Simulation summary

N_O defect in a-In-Zn-O (In/Zn = 2/1), fourfold O site in the pristine host, with Zn at 2.09 Å and In at 2.15, 2.17 and 2.21 Å | r2SCAN meta-GGA (remark: a learned potential made the glass; not checked against measurements, and a related check on crystals missed; the RPA puts such levels lower in energy; one site in one model; in a larger cell the conduction band may take its electrons) | trap depth Ec − Et (+1/-1) 0.07 eV
Cl_O defect in a-In-Ga-O (In/Ga = 1/1), at an O site with original bond lengths of 1.84 and 1.86 Å (Ga–O) and 2.08 Å (In–O) | HISS (remark: a learned potential made the glass; not checked against measurements; one site in one model; the ion has left its site, so it's more like an interstitial near a neutral vacancy; includes a lasting rearrangement of the glass) | trap depth Ec − Et (+1/-1) -0.87 eV
oxygen interstitial (O_i) in a-In-Ga-Zn-O with In:Ga:Zn = 1:1:4, at a site where it rests at charge 0 as a peroxide ion, with O bonded to Zn at 1.94 Å, Zn at 1.94 Å, In at 2.54 Å, and O bonded to In at 2.12 Å, Zn at 2.21 Å | DD-PBE0 (remark: a learned potential made the glass; not checked against measurements, and a related check on crystals missed; one site in one model) | trap depth Ec − Et (0/-2) 1.37 eV | trap level Et − Ev (0/-2) 1.88 eV
oxygen interstitial (O_i) in a-In-Ga-Zn-O with In:Ga:Zn = 5:1:3, peroxo site, q = 0 geometry: d(O–Zn) = 2.03 Å, d(O–In) = 2.18 and 2.65 Å, d(O′–In) = 2.10 and 2.16 Å | HSE06 hybrid DFT (remark: a learned potential made the glass; not checked against measurements, and a related check on crystals missed; the RPA puts such levels lower in energy; one site in one model) | trap depth Ec − Et (0/-2) 0.65 eV
F occupying the oxygen site in amorphous 1:4:1 In-Ga-Zn oxide, at an O site with original bond lengths of 1.83 and 1.87 Å (Ga–O) and 2.25 Å (In–O) | HISS (remark: a learned potential made the glass; not checked against measurements; one site in one model) | trap depth Ec − Et (+1/-1) -0.32 eV
N on O's site in amorphous InGaZnO4 (cooled at 270 K/ps), at an O site originally bonded to Zn at 1.93 Å, In at 2.06 Å, In at 2.13 Å | DD-PBE0 (remark: a learned potential made the glass; not checked against measurements, and a related check on crystals missed; a single hole may be bound too weakly; one site in one model) | trap depth Ec − Et (0/-1) 0.27 eV | trap level Et − Ev (0/-1) 3.15 eV
N_O defect in a-In-Zn-O (In/Zn = 5/1), in place of an O atom that had three In nearest neighbors at 2.09, 2.10 and 2.16 Å | HSE06 (relaxed in HSE06) (remark: a learned potential made the glass; not checked against measurements, and a related check on crystals missed; the RPA puts such levels lower in energy; one site in one model; may include the glass's own relaxation) | trap depth Ec − Et (+1/-1) 0.21 eV
interstitial O2 molecule in 2:3:1 amorphous In-Ga-Zn oxide (ratio In:Ga:Zn), at the edge of a void, where it stays an S = 1 O2 molecule at net charge 0, neither O attached to a metal atom | r2SCAN meta-GGA (remark: a learned potential made the glass; not checked against measurements, and a related check on crystals missed; one site in one model) | trap depth Ec − Et (0/-2) 0.43 eV